DFT results

gas-phase dissociation SiCl3(dmp) → SiCl3 + dmp, dmp: 3-dimethylaminopropyl by r2SCAN-D4//ωB97X-D3(BJ) (remark: not checked against measurements) => bond dissociation energy at 0 K 3.57 eV
SnHCl + H channel of gas-phase SnH₂Cl dissociation by CCSD(T)//ωB97X-D3(BJ) (remark: not checked against measurements) => bond dissociation energy at 0 K 1.55 eV
the gas-phase dissociation HfOF → HfO + F by ωB97M-V//ωB97X-D3(BJ) (remark: not checked against measurements) => bond dissociation energy at 0 K 5.71 eV
gas-phase dissociation InMe2(CH2SiMe3) → InMe(CH2SiMe3) + CH3 by B2GP-PLYP-D3(BJ)//ωB97X-D3(BJ) (remark: not checked against measurements) => bond dissociation energy at 0 K 2.63 eV
gas-phase dissociation BMe2(PH3) → BMe2 + PH3 by r2SCAN-D4//ωB97X-D3(BJ) (remark: not checked against measurements) => bond dissociation energy at 0 K 1.01 eV
SiH(OH) + H channel of gas-phase SiH₂(OH) dissociation by CCSD(T)//ωB97X-D3(BJ) (remark: not checked against measurements) => bond dissociation energy at 0 K 2.34 eV
the gas-phase dissociation RuH2Cl2 → RuH2Cl + Cl by ωB97M-V//ωB97X-D3(BJ) (remark: not checked against measurements; a species has a lower, rearranged form) => bond dissociation energy at 0 K 3.61 eV
reaction Ni(CO)(PH₃)(g) → Ni(PH₃)(g) + CO(g) by B2GP-PLYP-D3(BJ)//ωB97X-D3(BJ) (remark: not checked against measurements) => bond dissociation energy at 0 K 2.47 eV